DFT results

r2SCAN gives copper incorporated on the iron sublattice (13-fold site) in Fe₂Si in P6̄2m, hexagonal (substituted fraction x = 1/18) an electronic density of states near the Fermi level (within about 0.4 eV) of 0.459 states/eV per atom, a DOS spin polarization near EF of -62.02 %, a total magnetic moment per cell of 35.98 μB and a maximum local spin moment of 2.644 μB. HSE06 predicts that hafnium incorporated on the zirconium sublattice (3-fold site) in Zr₃GeN₂ in P6₃/mmc, hexagonal (substituted fraction x = 1/18) has an electronic density of states near the Fermi level (within about 0.4 eV) of 0.280 states/eV per atom. r2SCAN gives Fe₂Co₁₉Pd₉ in P6̄2m, hexagonal (pair arrangement: intermediate) an electronic density of states near the Fermi level (within about 0.4 eV) of 0.836 states/eV per atom, a DOS spin polarization near EF of -68.00 %, a total magnetic moment per cell of 44.17 μB, a maximum local spin moment of 3.229 μB and a pair binding energy (negative = bound) of -0.009 eV. r2SCAN-L gives Ge₂SSe in P3m1, trigonal an electronic density of states near the Fermi level (within about 0.4 eV) of 0.043 states/eV per atom. PBEsol gives CuSn2S4 in Fd-3m an electronic density of states near the Fermi level (within about 0.4 eV) of 0.372 states/eV per atom. WC gives fluorine incorporated on the oxygen sublattice (site 4 of 8) in TiV₂NbO₈ in Pm, monoclinic (substituted fraction x = 1/16) an electronic density of states near the Fermi level (within about 0.4 eV) of 0.368 states/eV per atom, a DOS spin polarization near EF of 56.30 %, a total magnetic moment per cell of 6.758 μB and a maximum local spin moment of 1.669 μB. r2SCAN+SOC predicts that Ga substituting for Sb in Pd5Cu2Sb in Fmmm (1 in 4) has an electronic density of states near the Fermi level (within about 0.4 eV) of 0.492 states/eV per atom. HSE12s predicts that silver incorporated on the platinum sublattice in Sr₅Pt₂Sn in Fmmm, orthorhombic (substituted fraction x = 1/8) has an electronic density of states near the Fermi level (within about 0.4 eV) of 0.528 states/eV per atom.